First-principles data

Compound; System; Method; Remark; log10 of the rate of passage through the TS in s⁻¹ per free site from the gas-phase reactant at 1 Torr and 25 °C; log10 of the rate of passage through the TS in s⁻¹ per free site from the gas-phase reactant at 1 Torr and 250 °C; log10 of the rate of passage through the TS in s⁻¹ per free site from the gas-phase reactant at 1 Torr and 600 °C; log10(k/s⁻¹) for barrier crossing from the adsorbed state at 25 °C; log10(k/s⁻¹) for barrier crossing from the adsorbed state at 250 °C; log10(k/s⁻¹) for barrier crossing from the adsorbed state at 600 °C
α-cristobalite SiO2(101) with 4.9 NH2 per nm²; etch step (*O)3Si(NH2) + H2O(g) → (*O)3Si(OH) + NH3(g) (H2O replacing NH2), 1.63 nm² cell; transition-state theory on HSE06-D3(BJ)//r²SCAN+rVV10 with a CCSD(T) cluster correction; "r2SCAN+rVV10 missed its lab check on barriers; the surface is metastable, as it has a lower form"; -16.9; -9.0; -4.6; -14.1; -3.1; 2.8